Calculated properties

r²SCAN predicts that CsPd₂Sb₂ (C2/m, No. 12) has a net spin moment of 0.00 μ_B/atom.
r²SCAN predicts that Ta₄NiB (P4/mcc, No. 124) has a ρ_calc of 15.16 g cm⁻³, an energy relative to the most stable decomposition products of 30 meV atom⁻¹, an energy of cohesion of 7.52 eV per atom and a density of states at the Fermi energy of 0.45 per eV per atom.
r²SCAN gives Li₅ScCl₈ (Cmmm, No. 65) a V/N of 19.7 Å3/atom.
GGA-PBEsol predicts that CaMg₇B₂ (P3m1, No. 156) has a V/N of 19.5 Å3/atom.
r²SCAN gives LiNdTi₂O₆ (Pbcm, No. 57) a low-frequency dielectric constant of 92.0. In experiments on Li0.5Nd0.5TiO3 (alloy, perovskite), the static permittivity is 75.4 (ceramic, at microwave frequency, network analyzer).
r²SCAN gives LaGa₂Al₂ (I4/mmm, No. 139) a net spin moment of 0.00 μ_B/atom.
r²SCAN gives MgTi₄C₂S (P6̄m2, No. 187) an energy of cohesion of 5.80 eV per atom and a density of states at the Fermi energy of 0.448 per eV per atom.
linear response in PBEsol predicts that rock salt LuBi (Fm3̄m, No. 225) has an electron-phonon coupling constant λ of 0.13.
r²SCAN gives ScMgIrPt (F-43m) an electrical resistivity due to phonon scattering at room temperature in the direction of highest conductivity, calculated with r²SCAN of 8.35 μΩ·cm, a ratio of the largest to the smallest principal resistivity calculated with r2SCAN of 1, a Ziman resistivity ρe-ph at T = 77 K (r²SCAN) of 1.39 μΩ·cm, a temperature coefficient of the phonon-limited resistivity at room temperature in r2SCAN of 0.365 % per K, an electron mean free time in the Drude model at room temperature of 44.2 fs and a plasma energy ħω_p (r2SCAN) of 3.64 eV.
r²SCAN gives FeIrB₄ (Pmm2, No. 25) a largest atom-resolved magnetic moment of 0.88 μB, a volume magnetization μ0M of 0.21 T, an absolute DOS spin polarization at EF of 25 % and an energy gain of the FM state over the most stable alternative spin configuration of 4 meV per magnetic atom.
r²SCAN, for the best-conducting or the mean polarisation predicts that Mg₂PdGa₃ (Cmcm, No. 63) has a lowest plasmon resonance energy (max-conductivity or avg. polarization) of 14.42 eV.
r²SCAN gives CsRaOs4P4 (P4/mmm) a formation energy from the elements of -0.62 eV per atom.